{"compound": "Nb4Pt5Ge5", "space_group": "P1", "system": "neutral O interstitial, 28-atom cell, from the pure elements", "method": "SevenNet-0 (machine-learned potential)", "E_f [eV]": -1.66}
{"compound": "V9S8 (vanadium sulfide)", "space_group": "P1", "system": "neutral v_V defect (site 5 of 9), 34-atom cell, V-rich growth conditions", "method": "r2SCAN", "E_f [eV]": 1.82}
{"compound": "MgNi2O4 (magnesium nickel oxide)", "space_group": "I4_1/amd", "system": "Ca_Mg defect, substituted fraction x = 1/4", "method": "HSE06", "remark": "doubtful: it includes the strain energy of another functional's geometry", "energy of substitution [eV]": 0.17}
{"compound": "MoP (molybdenum phosphide)", "space_group": "P3m1", "system": "Cu_Mo defect, substituted fraction x = 1/18", "method": "SOGGA", "electronic density of states near the Fermi level (within about 0.4 eV) [states/eV per atom]": 0.396}
{"compound": "Ni", "space_group": "Fm-3m", "system": "(110) surface, 12.2 Å film", "experiment": "Ni (Fm-3m): mean surface energy = 1.73 J/m²", "method": "EAM (force field)", "surface formation energy [J m⁻²]": 1.98}
{"compound": "Y6CSe3S2", "space_group": "C2/m", "system": "(100) surface, 9.5 Å film", "method": "PBEsol", "electronic density of states near the Fermi level (within about 0.2 eV) [states/eV per atom]": 0.497}
{"compound": "HfRhAs (hafnium rhodium arsenide)", "space_group": "Pnma", "system": "(010) slab, 7.8 Å slab", "method": "HSE12s", "electronic density of states near the Fermi level (within about 0.2 eV) [states/eV per atom]": 0.349}
{"compound": "TiAl3-type VPd3", "system": "Mo_V defect, substituted fraction x = 1/8", "method": "PET-OMat-S (machine-learned potential)", "energy of substitution [eV]": 0.78}
{"compound": "BaCrS2", "space_group": "P4/nmm", "method": "r2SCAN", "electronic density of states near the Fermi level (within about 0.2 eV) [states/eV per atom]": 0.123, "near-EF spin polarization [%]": 97.02, "largest atomic spin magnetic moment [μB]": 3.626}
{"compound": "Zr-Fe-Au compound ZrFe4Au", "space_group": "F-43m", "method": "PBEsol+DMFT", "maximum dynamically screened moment of a d shell in the paramagnetic state [μB]": 1.608, "maximum equal-time d-shell moment [μB]": 2.283}
{"compound": "La2ZnPtO6 (lanthanum zinc platinum oxide)", "space_group": "R-3", "system": "(11-20) slab, 5.7 Å slab", "method": "r2SCAN", "ionization potential (IP) [eV]": 5.69}
{"compound": "Fe-Pd-Ni compound Fe2PdNi", "space_group": "I4/mmm", "system": "(100) slab, 9.0 Å slab", "method": "rMS-RPBEl", "remark": "doubtful: it includes the strain energy of another functional's geometry", "surface formation energy [J m⁻²]": 2.16}